## CrRu2Rh6 in C2/m, +2.4% biaxial strain in the (001) plane
r²SCAN results
longest Rh bond length in the first coordination shell: 2.951 Å
(001) out-of-plane strain: -1.472 %